Calculated properties

Calculations on NbRu4Ti3 in Pmmm with r²SCAN yield a dNN(Ti–Ru) of 2.64 Å and a dNN(Nb–Ru) of 2.68 Å.
Calculations on Ru2MoGa in Fm-3m with r²SCAN yield a dNN(Ru–Ga) of 2.64 Å and a dNN(Ru–Mo) of 2.64 Å.
With r²SCAN, we obtain for Na3Li2ReO6 in C2/m a dNN(Re–O) of 1.88 Å, a dNN(Li–O) of 2.14 Å and a dNN(Na–O) of 2.27 Å.
Calculations on Br6Cu2NaRb2 in C2/m with r²SCAN+rVV10 yield a dNN(Cu–Br) of 2.31 Å, a dNN(Na–Br) of 2.89 Å and a dNN(Rb–Br) of 3.43 Å.
Calculations on PdRuF6 in P-31c with r²SCAN yield a dNN(Ru–F) of 1.92 Å and a dNN(Pd–F) of 2.18 Å.
With r²SCAN, we obtain for AsAu2Sb in R-3m a dNN(Au–As) of 2.70 Å and a dNN(Au–Sb) of 2.84 Å.
Calculations on La2ScInO in P4/mmm with r²SCAN yield a dNN(Sc–O) of 2.19 Å, a dNN(La–O) of 2.61 Å and a dNN(La–In) of 3.40 Å.
With r²SCAN, we obtain for Al2CaCu2 in P4/nmm a dNN(Cu–Al) of 2.43 Å and a dNN(Ca–Cu) of 3.19 Å.